AgCu3O2 (R-3m), temperature: 600, bands: hse06, carriers: electrons, doping: 19 by AMSET without the carriers' screening of phonons (r²SCAN's bands fitted to HSE06's, with spin-orbit coupling) => AMSET thermopower at n = 10¹⁹ cm⁻³ and T = 600 K -443 μV/K, maximum n-type power factor at 600 K (AMSET) 10.8 μW/(cm K²), maximum n-type power factor along the best axis at 600 K (AMSET) 13.4 μW/(cm K²), ratio of the maximum n-type power factor along the best axis to the worst-axis power factor at the same carrier concentration (AMSET, 600 K) 1.4, ZT at optimal n-type doping (T = 600 K, assumed κ_L) 0.49
Li2InAl (R-3m) by r²SCAN => volumetric mass density 3.65 g/cm^3, ΔE vs. competing phases 9 meV atom⁻¹, energy of cohesion 2.56 eV/atom, electronic DOS g(E_F) 0.14 per eV per atom
Sc4N3 (C2/m), spin-orbit: if heavy by phonons alone in r²SCAN, at 300 K => ρ_ph(300 K) from r2SCAN with any SOC correction 26.76 μΩ cm, electron mean free path λ at room temperature (r2SCAN, with any SOC correction) 10.5 nm
Ba2CaAl2O6 (R-3m), temperature: 600 by Boltzmann equation in r²SCAN => r²SCAN-calculated mean κ_ph at 600 K 1.23 W m⁻¹ K⁻¹, 600 K lattice thermal conductivity (LTC) in the lowest-κ direction from r2SCAN Boltzmann transport calculations 1.10 W m⁻¹ K⁻¹, lattice thermal conductivity anisotropy ratio κ_max/κ_min at 600 K (BTE, r2SCAN) 1.18, mean phonon Γ/ω at 600 K (r2SCAN BTE) 7.20 %, fraction of the phonon thermal conductivity carried by interband tunneling at 600 K (r2SCAN BTE) 52.00 %